{"formula": "Al3InN4", "sg": "I4/mmm", "xc": "GGA-PBEsol", "lowest zone-centre optic mode frequency (negative when imaginary) [cm-1]": 191.7}
{"formula": "BN", "sg": "Fmm2, orthorhombic", "case": "under 3 GPa pressure", "xc": "rev-vdW-DF2", "lowest zone-centre optic mode frequency (negative when imaginary) [cm-1]": 730.5}
{"formula": "PtNiSi2", "sg": "Pmn2_1, orthorhombic", "xc": "PET-OMat-S (machine-learned potential)", "cell volume per atom [Å3/atom]": 13.8}
{"formula": "GeSi2", "sg": "Imm2, orthorhombic", "xc": "LAK", "formation energy from the elements [eV per atom]": 0.02}
{"formula": "MnFe", "sg": "P4/mmm, tetragonal", "case": "using the MnGa cell parameters", "xc": "GGA-PBE", "electronic density of states near the Fermi level (within about 0.2 eV) [states/eV per atom]": 1.381, "mean Fermi velocity ⟨vF⟩ [10⁵ m/s]": 2.798, "spin polarisation near the Fermi level [%]": -15.31, "maximum spin magnetic moment on a single atom [μB]": 3.207, "Drude ħω_p (rms average over x, y and z) [eV]": 5.587, "basal-plane Drude plasma energy ħω_p [eV]": 5.774}
{"formula": "ordered Ba0.5Sr0.5TiO3", "sg": "Cmmm, orthorhombic", "case": "using the BaSrHf2O6 cell parameters", "xc": "r²SCAN", "remark": "doubtful", "hole eff. mass (directional harmonic avg.) [m_e]": 1.308}
{"formula": "B1 InAs", "case": "(111) plane strained biaxially by +1.6%, remaining dimensions unchanged", "xc": "r²SCAN", "electronic density of states near the Fermi level (within about 0.2 eV) [states/eV per atom]": 0.561, "mean Fermi velocity ⟨vF⟩ [10⁵ m/s]": 7.807, "energy difference ΔE with respect to the unstrained lattice [meV per atom]": 5.634, "average of the two in-plane principal stresses (tension taken as positive) [GPa]": 2.298}
{"formula": "ordered InP0.2As0.8", "sg": "Cm, monoclinic", "case": "-4.5% (001) biaxial strain", "xc": "GGA-PBEsol", "energy difference ΔE with respect to the unstrained lattice [meV per atom]": 34.42, "average of the two in-plane principal stresses (tension taken as positive) [GPa]": -4.548}